Simulation summary

Task: estimate the DFT-PBEsol result for Ta₆NbHfC₄ [Cm].
Answer: density of states within about 0.4 eV of the Fermi level 0.442 states/eV per atom and energy of mixing from NbTa3C2 and HfTa3C2 in the C2/m structure -5.966 meV/atom

Q: What does DFT-PBEsol give for a (0001)-oriented surface of In₂Hf₆N [P3̄m1] (20.4 Å film)?
A: The surface energy is 1.89 J/m2.

Q: What does DFT-HSE06 give for LiPoO₂Br [P2₁/m]?
A: The energy of formation is -1.27 eV/atom.

Task: estimate the mBEEF result for a (010)-oriented surface of GaAuTe₃ [P1̄] (6.4 Å film).
Answer: ionization energy 4.76 eV

Task: estimate the r2SCAN+D3(BJ)-ATM result for the (010) surface of SrCa5O6 [C2/m] (15.4 Å film) (remark: doubtful: it includes the strain energy of another functional's geometry).
Answer: surface energy 1.91 J/m2

Task: estimate the WC result for the neutral Oᵢ defect in LaMg₄Sr [F4̄3m] (24-atom cell).
Answer: density of states within about 0.4 eV of the Fermi level 0.808 states/eV per atom

Q: What does HSE03 give for the (110) surface of Mn3Pt2Ni5 [Pmmm] (8.4 Å film)?
A: The net moment is 1.73 μB/atom.

Q: What does DFT-r2SCAN give for the Sn_Bi defect in Sc₄BBi₂ [I4/mmm] (1 in 10)?
A: The lattice constant a is 4.601 Å, the lattice constant c is 15.09 Å, the mean distance from the doped site to its 9 nearest neighbours is 3.135 Å and the change in volume per atom is -0.311 %.

Q: What does rev-vdW-DF2 give for the neutral Vac_Ru defect (site 2 of 2) in Al₁₆Ru₇Ti₆ [Fm3̄m] (29-atom cell, from the pure elements) (remark: doubtful: it includes the strain energy of another functional's geometry)?
A: The defect formation energy is 1.71 eV.

Task: estimate the optPBE-vdW result for GaAl₂Mn₆B₆ [C2/m].
Answer: net moment 0.13 μB/atom

Q: What does MACE-MPA-0 (machine-learned potential) give for MoTa₂ [P3̄m1] (remark: without LO-TO splitting)?
A: The top optical phonon is 190 cm-1.

Task: estimate the r2SCAN-L result for a (112̄0)-oriented film of NiCo₂Si₃ (about 8 Å thick ({110} on the underlying cubic axes), with Pd for the outermost Co).
Answer: density of states within about 0.2 eV of the Fermi level 0.418 states/eV per atom

Q: What does AM05 give for the Sn_Mg defect in Ga₃Pd₂RhMg₃ [P6̄2m] (1 in 9)?
A: The density of states within about 0.4 eV of the Fermi level is 0.389 states/eV per atom.

Q: What does DFT-PBEsol give for the (010) surface of Au3InAl [P21/m] (8.5 Å film)?
A: The surface energy is 0.91 J/m2.

Q: What does DFT-PBEsol give for a (001)-oriented surface of FeMn₂ [C2/c] (3.9 Å film)?
A: The density of states within about 0.2 eV of the Fermi level is 1.144 states/eV per atom.

Task: estimate the DFT-r2SCAN result for TiRu2Si [Fm-3m].
Answer: lattice constant a 5.966 Å, density 8.698 g/cm³, mean distance to the nearest neighbour 2.583 Å and mean distance from Ru to its 8 nearest neighbours 2.583 Å
Experimentally, it has a = 5.96 Å (L2_1, powder, XRD Rietveld refinement).

Task: estimate the N12 result for a neutral Li interstitial in In8P7As [Pmmm] (32-atom cell).
Answer: density of states within about 0.4 eV of the Fermi level 0.436 states/eV per atom

Task: estimate the DFT-PBEsol result for Te substituting for S in Y2SSe2 [Cmcm] (1 in 6).
Answer: calculated widest gap near the Fermi level 0.324 eV and calculated gap between filled and empty levels 0.324 eV

Task: estimate the optPBE-vdW result for a (112̄0)-oriented surface of CaCsSbCl₆ [P312] (14.0 Å film).
Answer: electron affinity 3.56 eV

Task: estimate the DFT-HSE06 result for a (010)-oriented surface of In₅TaTi₆ [Cmmm] (19.7 Å film).
Answer: calculated band gap 0.00 eV

Task: estimate the HISS result for a (110)-oriented film of Cr₂W₆V₃ (about 8 Å thick (on the ordered crystal's own axes), with Mo for the outermost Cr).
Answer: density of states within about 0.2 eV of the Fermi level 0.533 states/eV per atom

Task: estimate the DSH result for the neutral Vac_Se defect (site 2 of 3) in Zn₄Mg₂Se₃Te₃ [Cm] (36-atom cell).
Answer: calculated widest gap near the Fermi level 2.514 eV and calculated gap between filled and empty levels 2.514 eV

Q: What does DFT-r2SCAN give for a (001)-oriented surface of Na₅BrI₄ [I4/mmm] (15.8 Å film)?
A: The surface energy is 0.13 J/m2.

Task: estimate the HISS result for the neutral Vac_Pt defect in In₃Pt₂Y₂ [C2/m] (28-atom cell).
Answer: density of states within about 0.4 eV of the Fermi level 0.490 states/eV per atom